Simulation summary

bare Mo(211), recoil ejection of Mo from the surface, kick along the outward normal to the Mo atom, which has 8 Mo-Mo bonds to the surface and is outermost, 0.97 nm² cell at 0 K, one trajectory after a recoil of 7.444 eV; r2SCAN molecular dynamics; maximum restoring force F_max on Mo: 3.93 eV/Å; outward normal displacement of Mo at peak force: 0.56 Å; polar emission angle as the Mo comes clear of the surface: 1 deg; in-plane kinetic energy of Mo on leaving the surface: 0.00 eV; substrate kinetic energy as the molybdenum atom escapes from the surface: 0.18 eV; greatest atomic displacement in the substrate at the instant the recoiling Mo escapes: 0.17 Å